Compound  System  Functional  Remark  H incorporation energy per atom in the vacancy, referenced to H2 gas, charge 0 when empty and +1 when filled, Fermi level at the CBM (negative is favorable) [eV]  H incorporation energy per atom in the vacancy, referenced to H2 gas, charge +2 when empty and +1 when filled, Fermi level at the CBM (negative is favorable) [eV]
one H atom captured in an O vacancy in a-InHfZnO_x (In:Hf:Zn = 3:1:2)  mean across sites  HISS  a learned potential made the glass; not checked against measurements  -0.16  -0.95